Calculated properties

According to r2SCAN, Ga4 Se3 Te1 in P6₃mc, No. 186 has a shear modulus of 14 GPa and an elastic modulus of 35 GPa.
According to r2SCAN, Al1 Ge3 Sr2 in P3m1, No. 156 has a shear modulus of 32 GPa and an elastic modulus of 80 GPa.
According to r2SCAN, Ce2Co12P7 in P-6 has a shear modulus of 104 GPa and an elastic modulus of 267 GPa.
At the r²SCAN+D4 level, Se6 Ta2 Zr1 in C2/m, No. 12 shows a shear modulus of 25 GPa and an elastic modulus of 60 GPa.
According to r²SCAN+rVV10, Ni2 Te1 in Cmcm, No. 63 has a shear modulus of 30 GPa and an elastic modulus of 74 GPa.
According to r²SCAN+rVV10, Bi2 Ni1 O6 in P4₂/mnm, No. 136 has a shear modulus of 66 GPa and an elastic modulus of 175 GPa.
According to r²SCAN+rVV10, O10 U2 Y3 in C2/m, No. 12 has a shear modulus of 81 GPa and an elastic modulus of 215 GPa.
According to r2SCAN, Ag5 Al1 Mg2 in Pbam, No. 55 has a shear modulus of 28 GPa and an elastic modulus of 76 GPa.
According to r²SCAN+U, Ba3 Co1 O5 in I4/mcm, No. 140 has a shear modulus of 38 GPa and an elastic modulus of 99 GPa.
At the r2SCAN level, CsAu3Si2 in Pmmn shows a shear modulus of 25 GPa and an elastic modulus of 66 GPa.
At the r2SCAN level, Ag32 Tc1 Y31 in Im-3m, No. 229 shows a shear modulus of 25 GPa and an elastic modulus of 68 GPa.
According to PBEsol, Ta2RhH2 in I4/mmm has a shear modulus of 91 GPa and an elastic modulus of 244 GPa.